Simulation summary

crystal, symmetry, case, functional, "d_min(Cr–O), q = +2 [Å]", off-center displacement of Cr (charge state +2) [Å], "d_min(Cr–O), q = 0 [Å]", off-center displacement of Cr (charge state 0) [Å], "d_min(Cr–O), q = -1 [Å]", off-center displacement of Cr (charge state -1) [Å]
zirconium silicate (ZrSiO4), I4_1/amd, Cr substitutional on Si (Cr_Si), r²SCAN, 1.63, 0.00, 1.74, 0.00, 1.82, 0.00